According to HSE06@PBE, a (0 1 0) slab of ordered In₀.₂₅Ga₀.₂₅Al₀.₅P (Cm) (9.8 Å thick) has an ionization energy of 5.94 eV.

At the PBE level, the Vac_Te[0] defect (4-fold site) in AgCrTe₂ (R3m) (pure-element reservoirs, 28-atom supercell) shows a ΔE_f of 2.33 eV.

According to MACE-MPA-0 (machine-learned potential), the Vac_In[0] defect in rh-In₂O₃ (O-rich environment, 30 atoms per supercell) has a ΔE_f of 3.48 eV.

According to PBE, the (010) surface of CoPtNi (Imm2) (7.3 Å film) has a surface formation energy of 2.22 J m-2.